{"formula": "bare NiSi(010), in the setting Pnma, whose b is the shortest axis", "case": "surface Ni atom (bonded to 6 Si, and to Hf of the adsorbate; 1.4 Å below the adsorbate-free surface's top heavy atom; one of 2 alike) beside intact adsorbed HfI4, coverage 0.89 per nm²", "xc": "r2SCAN+rVV10", "remark": "the thin slab distorts; the surface is metastable, as it has a lower form; partly dissociated, with a bond stretched by over 18%; at best metastable, as a reacted form is lower", "shortest bond length Ni-Si [Å]": 2.29, "longest bond length Ni-Si [Å]": 2.52, "bond length Ni-Hf (to the adsorbate) [Å]": 3.12}